a (213̄0) ruthenium grain boundary with the atom at its small-volume site removed was studied in LDA (SIESTA, on a learned potential's structure, single-ζ), where its specific resistance equals 0.5774 fΩ m².